{"formula": "Si", "case": "C_i–S_Si pair, charge state +1, Cs symmetry", "xc": "RPBE at r2SCAN's lattice", "C–S bond length at the defect (64-site supercell, single k-point) [angstrom]": 1.745}